RaFe2Se4 (I4/m), at 600 K; r²SCAN+rVV10; lattice thermal conductivity κ_L 0.67 W/(m K); phonon thermal conductivity of the isotopically pure crystal 0.67 W/(m K); lattice contribution to the thermal conductivity with 100 nm grains 0.61 W/(m K); thermal diffusivity α (lattice only) 0.42 mm²/s; volumetric specific heat at constant volume 1.58 MJ/(m³ K); heat-capacity-weighted relative anharmonic linewidth (% of phonon frequency) 7.6
AgAu3S2 (R-3m), holes; HSE06 + spin-orbit coupling; highest power factor normalised by the relaxation time at 300 K with a Seebeck coefficient of magnitude no less than 100 microvolts per K 12 ×10¹⁰ W/(m K² s)